[HSE06] Zn₄Au₃Mg in C2/m, monoclinic, (010) surface, 5.5 Å thick film: theoretical band gap = 0.00 eV
[LDA] VCsCl₆ in F4̄3m, cubic: theoretical band gap = 0.96 eV
[GAM] Y3Cu4Si2 in C2/m: theoretical band gap = 0.00 eV
[PBEsol] KBaMo6Te6 in P-6: theoretical band gap = 0.00 eV
[vdW-DF-C09] TiBi in P213: theoretical band gap = 0.00 eV
[HSE06] CdMg₂S₂Se in Cmc2₁, orthorhombic, (100) surface, 6.2 Å thick film: theoretical band gap = 3.66 eV
[HSE06] V₂NiS₄ in C2/m, monoclinic, (010) surface, 4.8 Å thick film: theoretical band gap = 0.00 eV
[PBEsol] HgTl₂SiSe₄ in I4̄2m, tetragonal, (100) surface, 11.9 Å thick film: theoretical band gap = 0.88 eV
[HSE06] ZnLi₃Co₈Ge₄ in I4/mmm, tetragonal: theoretical band gap = 0.00 eV
[PBEsol] ZrRb₂Br₆ in Fm3̄m, cubic, (111) surface, 18.4 Å thick film: theoretical band gap = 2.69 eV
[BEEF-vdW] ordered CoIn₀.₂Al₀.₈ in P4/mmm, tetragonal, (110) surface, 8.0 Å thick film: theoretical band gap = 0.00 eV
[DD-RSH-CAM] TaCu₂LiSe₂S₂ in P2, monoclinic: theoretical band gap = 3.30 eV
[HSE06] Rh₄Ir₅ in I4/mmm, tetragonal, (001) surface, 7.6 Å thick film: theoretical band gap = 0.00 eV
[HSE03] MgLaCu2, (10-10) film, about 8 Å thick: theoretical band gap = 0.00 eV
[HSE06] CdSiPAs in Cc, monoclinic, (010) surface, 4.1 Å thick film: theoretical band gap = 1.79 eV
[HSE06+D3(BJ)] BiTe₂ in C2/m, monoclinic, freestanding sheet, number of layers: 3: theoretical band gap = 0.93 eV
[HSE06] Zr2TiCu in P4/mmm: theoretical band gap = 0.00 eV
[LDA] HgCa₂I₄ in R3̄m, rhombohedral: theoretical band gap = 3.04 eV
[TM] Pd₂SrSi₂, (100)-oriented slab, ~8 Å thick, outermost Pd replaced by Pt: theoretical band gap = 0.00 eV
[r2SCAN] ordered GaP₀.₂As₀.₆Sb₀.₂ in R3m, rhombohedral (remark: doubtful: the gap is so narrow that the bands may be crossed or inverted): theoretical band gap = 0.07 eV
[BEEF-vdW] Au₄BaAs₂, (100)-oriented slab, around 12 Å in thickness, indices relative to the ordered structure's axes: theoretical band gap = 0.00 eV
[HSE06] Sn₂InAg in P4/mmm, tetragonal, (110) surface, 9.3 Å thick film: theoretical band gap = 0.00 eV
[r2SCAN] AuBaSbTe₃ in P2₁/m, monoclinic, (010) surface, 4.4 Å thick film: theoretical band gap = 1.00 eV
[GAM] InSbSe in Pm, monoclinic, freestanding sheet, number of layers: 1: theoretical band gap = 1.38 eV